Q: What does TASK give for missing O atom near the interface of amorphous ZrO2 with amorphous Al2O3 (0.1 Å from interface 1 in a-Al2O3, coordinated by 1 Al and 2 Zr) (remark: one site in one model; one charge is only metastable; the glass itself may hold the carrier; the defect moves or rebonds away from this site; the same calculation in HSE06 missed its lab check)?
A: The transition level above valence band of amorphous ZrO2 (+1/-1) is 4.73 eV.